Simulation summary

Q: What does r²SCAN give for NbAl3 [I4/mmm] (D022 structure, under a constant hydrostatic tension of 2 GPa, in tension along [100], other stresses relaxed, stress and strain counted from the hydrostatic state)?
A: The lowest phonon frequency at 10% tensile strain (small-supercell wavevectors, translational modes excluded, negative if imaginary) is 2.92 THz and the lowest phonon frequency at 12.5% tensile strain (small-supercell wavevectors, translational modes excluded, negative if imaginary) is 2.27 THz.

Task: estimate the r²SCAN result for Pt [Fm-3m] (tensile loading in the [111] direction, uniaxial stress state) (remark: a lower, probably false magnetic state was set aside; past the first instability in r2SCAN).
Answer: lowest phonon frequency at 5% tensile strain (small-supercell wavevectors, translational modes excluded, negative if imaginary) 1.49 THz, lowest phonon frequency at 7.5% tensile strain (small-supercell wavevectors, translational modes excluded, negative if imaginary) 1.05 THz, lowest phonon frequency at 12.5% tensile strain (small-supercell wavevectors, translational modes excluded, negative if imaginary) -1.06 THz and lowest phonon frequency at 20% tensile strain (small-supercell wavevectors, translational modes excluded, negative if imaginary) -2.05 THz